DFT results

1. beta-Si3N4 in P63/m, vacancy of N next to interstitial H, charge +1, spin 1/2, on the N site with 3 Si at a mean 1.73 Å, about Cs symmetry, nucleus: Si with 3 N at 1.71 to 1.73 Å, with the most spin: DD-PBE0 on HSE06 geometries (remark: this charge is never the stable one; the isotropic part lacks core polarization) ²⁹Si a$_{iso}$ -327 MHz, axial spin-dipolar term b of the ²⁹Si A-tensor (A∥ = a$_{iso}$ + 2b) -25.9 MHz
2. ordered Hf$_{0.5}$Zr$_{0.5}$O$_2$ in Cmmm, Ti$_\text{Zr}$ center, Δμ$_i$ = 0 for all elements, relative to the elemental phases: rev-vdW-DF2 with HSE06 band edges (remark: not checked against measurements) defect formation energy with E$_F$ halfway between the VBM and CBM 1.27 eV, favoured charge state with the Fermi energy at the middle of the band gap 0.00 e
3. the gas-phase reaction AlBr3 → AlBr2 + Br: ωB97M-V//PBE0-D3(BJ) (remark: not checked against measurements) BDE at 298 K 403.1 kJ/mol, ΔG$_{rxn}$ at 298 K and 1 bar 361 kJ/mol, ΔG$_{rxn}$ at 500 K and 1 bar 332 kJ/mol, ΔG$_{rxn}$ at 700 K and 1 bar 302 kJ/mol
4. alpha-gallium nitride, Na$_\text{Ga}$ center, net spin moment: 3 μB for charge +1, 2 μB for charge 0: HISS (remark: the spin is unsure; such values missed their lab check) luminescence band width at 0 K for capture of an electron by the defect with charge +1 0.43 eV
5. the gas-phase ion-pair formation e⁻ + PCl2(OSiMe3) → PCl(OSiMe3)⁺ + Cl⁻ + e⁻: B2GP-PLYP-D3(BJ)//ωB97X-D3(BJ) (remark: not checked against measurements) thermochemical threshold E$_{th}$(0 K) 7.01 eV
6. baddeleyite-type hafnium oxide, Ni$_\text{Hf}$ center, net spin moment: 1 μB for charge +1, 2 μB for charge 0: HSE06 (remark: the same atoms are lower as another defect; the spin is unsure) ε(+/0) − E$_v$ 0.62 eV, E$_c$ − ε(+/0) 5.10 eV
7. nickel monosilicide in Pnma, Pt$_\text{Si}$ center: RPBE (remark: not checked against measurements) defect formation energy relative to the lowest-energy Pt site at the Ni-rich limit where a native defect becomes spontaneous 0.23 eV, defect formation energy relative to the lowest-energy Pt site at the Si-rich limit where a native defect becomes spontaneous 3.98 eV, formation energy relative to the most stable Pt site, at the midpoint of the chemical potential range 2.11 eV
8. diamond cubic silicon in Fd-3m, interstitial vanadium atom, charge +1, spin 2, about D2d symmetry, nucleus: Si with 4 Si at 2.35 to 2.41 Å and 1 V at 2.74 Å, 2.74 Å from the atom with the most spin, mean of 4 alike: DD-PBE0 on HSE06 geometries (remark: the ground state is unsure) Voronoi atomic spin population ρ 0.086 electrons
9. a 4-atom W cluster on α-cristobalite SiO2(101) with 4.9 Si-CH3 per nm², lowest heaped or upright form: r2SCAN+rVV10 d$_{min}$(W-W) in the cluster 2.23 Å, minimum distance to surface O atoms 2.33 Å, net Bader charge of the cluster 0.19 e, net Hirshfeld spin moment of the cluster 0.0 μB, E$_{adh}$ (vs. isolated cluster at its as-adsorbed geometry, positive if bound) 1.57 eV
10. scission of the Si-N bond of Si(NH$_2$)$_2$(OH)-NH$_2$ (a Si3N4 model cluster) by HF$_2$⁻ in aqueous solution, 1 M etchant, 3 more waters treated explicitly, associative channel: ωB97M-V/C-PCM//B3LYP-D4 (remark: this method missed its lab check) Gibbs free energy of the reactant complex relative to the separated reactants at 25 °C 20.7 kJ/mol, G$_{rel}$ of the 1st TS (forming Si–F bond, 25 °C, zero at separated reactants) 48.5 kJ/mol, Gibbs energy change from the separated reactants to the first intermediate (adduct) at 25 °C -10.8 kJ/mol, ΔG of the second intermediate vs. separated reactants (adduct, 25 °C) -16.6 kJ/mol, Gibbs free energy of TS2 (Si–N bond cleavage) relative to the separated reactants at 25 °C -13.8 kJ/mol, G(product complex) − G(separated reactants) at 25 °C -11.1 kJ/mol
11. Si–Si cleavage step in silicon wet etching by aqueous HF$_2$⁻ with NH$_4$⁺ (cluster model Si(SiH$_3$)F$_2$-SiH$_3$), with 3 extra water molecules treated explicitly, 1 mol L⁻¹ preassembled etchant, via an associative pathway: LC-ωPBE-D3(BJ)/SMD//B3LYP-D4 (remark: this method missed its lab check; the change with temperature is unreliable; rough, as its top isn't a saddle; B3LYP-D4 and ωB97M-V disagree, so the saddle may be misplaced) log10 of the pseudo-first-order Eyring rate constant per bond in s⁻¹ at 80 °C and 1 mol/L preassociated etchant -1.2
12. In-Ga-Zn oxide (amorphous, 4:2:3 metal atomic ratio), O atom (bonded to 2 In and 1 Zn; to 3 In and 1 Zn without the defect; 2.54 Å from the defect) at an O vacancy holding one H (charge +1; as H on metal; the missing O was bonded to 1 In, 1 Ga and 2 Zn; nearest metals Ga at 1.7 Å, Zn at 2.1 Å, In at 2.5 Å, Zn at 2.8 Å and Zn at 3.5 Å): LAK on r2SCAN geometries (remark: such values missed their lab check; a learned potential made the glass) ¹⁷O quadrupolar coupling constant C_Q 4.48 MHz
13. α-germanium, Hg$_\text{Ge}$ center, net spin moment: 1 μB for charge -1, 0 μB for charge -2: r2SCAN + one-dimensional multiphonon theory with HSE06 coupling (remark: the carrier changes its orbital on the way; depends on the cell's size; other routes probably dominate; such values missed their lab check badly, and real capture can be far faster) direct multiphonon-emission cross section for conduction-band electron capture at 300 K, q = -1 3.6e-20 cm²
14. decomposition of chemisorbed or physisorbed CCN to surface-bound C2 and N on Co/Si-terminated CoSi(100): harmonic transition-state theory on RPBE//rev-vdW-DF2 log10(k$_1$/s⁻¹), forward step, T = 200 °C -4.5, log10(k$_1$/s⁻¹), forward step, T = 300 °C -1.6, log10(k$_1$/s⁻¹), forward step, T = 400 °C 0.5, log₁₀(k_−1/s⁻¹), reverse step, per site with θ = 1 for each reacting adsorbate, T = 300 °C 4.0
15. one N atom on free-standing pristine hexagonal bilayer SiO2: r2SCAN+rVV10 (remark: not checked against measurements; roughly relaxed, and needn't be a minimum or a saddle) energy relative to the free atom (held at the neck of the widest channel) 0.06 eV
16. bare Ru(0001) versus methylated amorphous SiO$_2$ (a model of SiOCH), with 2.8 Si-CH$_3$ and 1.4 OH per nm², initial uptake of bis(cyclopentadienyl)ruthenium after the inhibitor bis(dimethylamino)dimethylsilane (100 Pa; a layer with a one-molecule gap in each cell wherever it stays, which leaves SiOCH with none), 10 Pa precursor partial pressure: transition-state theory on r2SCAN+rVV10 (no better than guessing on published processes) (remark: this method missed its lab check on sticking probabilities; first steps on ideal surfaces, not a film's selectivity; one patch of a glass that a learned potential made; the slab may have a lower form; this approach missed its lab check on selectivity; uptake on Ru(0001) is rough; uptake on SiOCH may be too low) log10[uptake rate on Ru(0001) / uptake rate on SiOCH] at 150 °C 23.9, log10[uptake rate on Ru(0001) / uptake rate on SiOCH] at 250 °C 19.2, log10[uptake rate on Ru(0001) / uptake rate on SiOCH] at 350 °C 16.1
17. bare m-ZrO$_2$(-111) surface, ordered monolayer of the carboxylic acid C9H18O2 (R-COOH → RCOO* + H*, R = octyl, H* on a surface anion), molecules packed at 2.25 per nm², 1 to a cell: rev-vdW-DF2 (remark: this kind of calculation missed its lab check; such changes were mostly too negative) coating-induced work function change Δφ from the vacuum level shift under flat-band conditions -1.15 eV
18. an O vacancy holding two H in amorphous InGaZnO4 of low density (5.24 g/cm³), mean over sites: DD-PBE0 + transition-state theory with r2SCAN prefactors (remark: a learned potential made the glass; not checked against measurements) log₁₀(k/s⁻¹), 2 M–H → M–H + hydroxyl via the lowest barrier, charge state 0, 100 °C -8.5, log₁₀(k/s⁻¹), 2 M–H → M–H + hydroxyl via the lowest barrier, charge state 0, 250 °C -2.3, log₁₀(k/s⁻¹), 2 M–H → M–H + hydroxyl via the lowest barrier, charge state 0, 400 °C 1.3
19. amorphous indium gallium zinc oxide (In:Ga:Zn = 2:1:3 in atomic ratio) with interstitial fluorine, fluoride site in the -1 state, F–cation distances 2.13 Å (Zn), 2.21 Å (Zn), 2.21 Å (In), E$_F$ at the CB edge, w.r.t. ½F$_2$: r2SCAN (remark: a learned potential made the glass; not checked against measurements; one site in one model) ΔE$_f$ (charge -1) -3.20 eV
20. wurtzite zinc oxide in P6$_3$mc, Cu$_\text{Zn}$–V$_\text{Zn}$ pair, charge 0, spin 3/2, about C1 symmetry, nucleus: O with 1 Cu at 1.82 Å and 2 Zn at 1.95 Å, 1.82 Å from the atom with the most spin: HSE06 (remark: sensitive to the k-mesh) ¹⁷O isotropic hyperfine coupling constant -12.2 MHz, anisotropic part b of the ¹⁷O hyperfine interaction (A∥ = a$_{iso}$ + 2b) -20.3 MHz, ¹⁷O quadrupole coupling constant -5.78 MHz, EFG asymmetry parameter η 0.60, Voronoi atomic spin population ρ 0.437 electrons, s-orbital spin population in the atom's PAW sphere 0.008 electrons
21. Si$_3$Ge in the P-4m2 structure with 4.17% As occupancy of the Si sublattice (1.5×10²¹ cm⁻³), ordered alloy, periodic array of neutral dopants, site beside 2 Si and 2 Ge, at the undoped r2SCAN lattice, site symmetry mm2, no spin-orbit coupling: LAK on r2SCAN geometries (remark: not checked against measurements; another form is close in energy, and other methods may prefer it) Fermi energy measured from the bottom of the conduction band for rigid filling of the undoped host bands with as many electrons 0.499 eV, density of states at the Fermi energy for a rigid-band model of the pristine host with equal electron density 7.3e+21 per eV per cm³
22. bare TiN(100) surface, reaction RuCp2 → C10H9Ru* + H* (by C-H scission, with the H going to the surface's N; RuCp2 = bis(cyclopentadienyl)ruthenium) at a full inhibitor layer of acetic acid (bound by AcOH → C2H3O2* + ½ H2; 5.6 per nm²), in-plane cell area 1.78 nm², pressure of the gas 10 Pa: transition-state theory on r2SCAN+rVV10 (remark: not checked against measurements; a higher saddle may lie on the way; a product has no bond to the surface, and might desorb; with estimated vibrations) log10 of the backward rate constant (s⁻¹) at 250 °C 6.4
23. interstitial H in a stack of amorphous SiO$_2$ sandwiched between Mo(110) electrodes, with an excess of 1.8 O per nm², 1.0 Å from the terminating plane of the electrode at interface 1, density per area 8.9×10¹³ cm⁻²: r2SCAN (remark: one site in one model) change in the electrode's Bader electron count caused by the defect -0.45, nearest-neighbor distance of the H atom, to Mo 1.92 Å, Bader partial charge of H -0.47 e
24. In-Ga-Zn oxide (amorphous, 1:1:4 metal atomic ratio), Zn atom (bonded to 5 O; 3.96 Å from the defect) at interstitial H (charge +1; as a hydroxyl; nearest metals In at 2.5 Å, Zn at 2.5 Å, Zn at 2.5 Å, Zn at 2.7 Å and In at 2.8 Å): LAK on r2SCAN geometries (remark: such values missed their lab check; a learned potential made the glass; includes a lasting rearrangement of the glass) nuclear quadrupole coupling constant C_Q of ⁶⁷Zn 16.0 MHz